Calculated properties

With r²SCAN+rVV10, we obtain for La4PbGeI4 (space group C2/m) (remark: doubtful: it includes the strain energy of another functional's geometry) a mixing enthalpy with respect to R-3m La2PbI2 and R-3m La2GeI2 of 7.652 meV/atom.